Within optB86b-vdW, InAlAs2 [R3m, no. 160] is found to have a crystallographic density Dx of 4.70 g cm⁻³ and an energy relative to the most stable decomposition products of 27 meV/atom.
Zr2PI2 [P-3m1, no. 164] was studied in PBEsol with the coupling to phonons, where its Sommerfeld constant γ equals 3.85 mJ/(mol K²).
ScHfN2 [P63/mmc, no. 194] was studied in r2SCAN, where its formation energy equals -2.0 eV atom⁻¹.
Within PBEsol, Li2AuIn [F-43m] is found to have a line resistivity at 8 nm linewidth and 300 K (square cross-section) of 20.9 μΩ cm.
KCuS [Pnma, no. 62] was studied in r²SCAN+rVV10, where its volume per atom equals 29 Å³/atom.
Within HSE06, Sr2PmAlO5 [P4mm, no. 99] (remark: 4f levels left out) is found to have a calculated smallest direct gap of 4.93 eV.
LiNiRuGe [Pnma, no. 62] was studied in r2SCAN, where its Fermi velocity (RMS average) equals 5.09 10⁵ m/s and its maximum-to-minimum plasma frequency ratio equals 1.11.
ZrMo3Tc4 [Im-3m, no. 229] was studied in anisotropic Eliashberg theory in PBEsol, where its critical temperature within the anisotropic Migdal–Eliashberg formalism equals 10.8 K.
Tl2PdCl6 [Fm-3m, no. 225] was studied in HSE06, where its calculated smallest direct gap equals 1.71 eV.
CsNb9S18 [P-6m2, no. 187] was studied in r2SCAN (remark: the magnetic order is undecided), where its net magnetic moment μ equals 0.1 μ_B/atom.
Li2LaPd2 [I4/mmm, no. 139] was studied in phonons alone in r²SCAN, at 300 K, where its electron mean free path λ at 300 K (r2SCAN) equals 11.4 nm.
CdSeO3 [Pnma] was studied in Boltzmann equation in r²SCAN, where its directionally averaged lattice contribution to the thermal conductivity at 300 K (DFT, r2SCAN) equals 3.83 W/m-K.
CsPb2Ta3O10 [P4/mmm, no. 123] was studied in HSE06, where its formation energy equals -2.4 eV atom⁻¹.
Within Boltzmann equation in PET-MAD, on a structure that the potential relaxed and DFT didn't, KNaBe2Sb2 [P-6m2, no. 187] (temperature: 300, grain: 50) is found to have an average κL at 300 K (MLIP, BTE) of 8.08 W/m-K, a MLIP-BTE lattice thermal conductivity κL in the best-conducting direction at 300 K of 11.30 W/m-K, a lattice thermal conductivity along the least conductive direction at 300 K (BTE, machine-learned potential) of 1.63 W/m-K, a κL anisotropy (max/min) at 300 K from the phonon BTE with an ML potential of 6.95, a MLIP-BTE average κ_lat at 300 K with no isotope scattering of 8.18 W/m-K and an avg. phonon linewidth/frequency (300 K, BTE, ML potential) of 1.3 %.
Within r²SCAN+rVV10, K6CoSe4 [P63mc, no. 186] is found to have a crystallographic density Dx of 2.93 g cm⁻³, an energy relative to the most stable decomposition products of -9 meV/atom and an atomization energy per atom of 3.10 eV atom⁻¹.
Within r2SCAN, Li2CaGeO4 [I-42m] (remark: without LO-TO splitting) is found to have a maximum zone-center phonon frequency (no LO-TO splitting) of 723 cm⁻¹.